According to HSE06 ΔSCF on r²SCAN geometries, a Zn atom (neighbours O at 1.93, 1.99, 2.00 and 2.01 Å; nearest metal Ga at 3.03 Å) in amorphous InGaZnO_x (In/Ga/Zn molar ratio 1/2/1) (sample 1, generated by quenching, no defect introduced) (remark: not checked against measurements; a learned potential made the glass) has a Zn 2p binding energy relative to the average for zinc in the defect-free film of 0.09 eV.
At the r²SCAN ΔSCF level, an In atom (with a share of the trapped electrons; neighbours O at 2.16, 2.34 and 2.46 Å; nearest metal Zn at 2.99 Å; 2.49 Å from the defect) at interstitial H (charge -1; as a hydroxyl; nearest metals Ga at 2.4 Å, In at 2.5 Å, In at 2.6 Å, In at 2.8 Å and Ga at 3.0 Å) in amorphous InGaZnO4 of low density (4.75 g/cm³) (remark: not checked against measurements; a learned potential made the glass; it may ionize in a larger cell; metals trap two of the electrons, and in HSE06 such forms are almost never as stable as charge +1; without the cell's charged background, about 0.2 eV higher per unit of positive charge) shows an In 3d binding energy relative to the average for indium in the defect-free film of -0.99 eV.
According to PBEsol, wurtzite GaN with Ca on 16.7% of the cation sites and Ta on 8.33% of the cation sites (stress-free, one quasi-random Ga36Ca8Ta4N48 cell, single domain) (remark: not checked against measurements) has a piezoelectric tensor element e33 of 1.04 C/m2, a piezoelectric tensor element e31 of -0.43 C/m2, a piezoelectric tensor element e15 of -0.30 C/m2 and an effective piezoelectric stress coefficient e31,f of a clamped film of -0.88 C/m2.
At the r²SCAN+rVV10 level, a shorted capacitor of wurtzite AlN (0001) between Ag(111) electrodes (8 cation planes thick, fcc Ag strained to fit the film, abrupt single-domain model, planes counted from the interface that the polarization points away from) (remark: not checked against measurements; the electrode is strained by up to 5.3%; an electrode reconstructed) shows an average cation Bader charge in cation layer 7 of 2.40 e and an average cation Bader charge in cation layer 8 of 2.26 e.
According to r²SCAN+rVV10 on rescaled PBEsol geometries, the ledge along [1-12] on the (110)-oriented surface of copper (Cu) (Fm-3m) (no reconstruction, monolayer-high) (remark: this method missed its lab check) has a line energy of an isolated step (extrapolated from terraces 4.1 to 12.4 Å wide) of 42.7 meV/Å.
At the rev-vdW-DF2 level, an ordered monolayer of the thiol C4H10S (R-SH → RS* + H*, R = butyl, H* on a surface anion) on clean monoclinic ZrO2(-111) (grafting density 4.51 molecules/nm², 2 per simulation cell) (remark: protons moved, so the layer isn't quite the equation's product) shows a number of gauche torsions along the tails, N_g of 0 per cell, a mean number of adsorbate–substrate bonds of 1 per molecule and an average S–Zr bond length (molecule–surface) of 2.72 angstrom.
At the PBEsol + defect scattering theory level, an interstitial Cl atom in Al8Mo3 (C2/m) (lattice parameter β = 101 deg) (remark: not checked against measurements; only the initial slope, as a whole at.% may add far less; may not be converged with the cell's size) shows an average residual resistivity per at.% over crystal directions, dilute limit of 14000 μΩ cm per at.%.
According to transition-state theory on optB88-vdW//r²SCAN+rVV10, the reaction O-[C3H9Si]* + HfCl4 → O-HfCl3* + [C3H9Si]Cl at a full inhibitor layer of (dimethylamino)trimethylsilane (bound by SiMe3(NMe2) + H* → SiC3H9* + C2H7N; 2.5 per nm²), less one molecule per cell, on amorphous Si2N2O (1.7 NH2/nm², 3.4 OH/nm², 3.4 NH/nm²) (1.18 nm² surface unit cell, gas-phase pressure of 10 Pa) (remark: not checked against measurements; its edge-sharing tetrahedra may be unusually reactive; one patch of a glass that a learned potential made; the slab has a lower form; with estimated vibrations) has a log10 of the site-normalized net reaction rate in s⁻¹ at 150 °C, with competing channels neglected of -8.5, a log10 of the site-normalized net reaction rate in s⁻¹ at 250 °C, with competing channels neglected of -7.2 and a log10 of the site-normalized net reaction rate in s⁻¹ at 350 °C, with competing channels neglected of -6.2.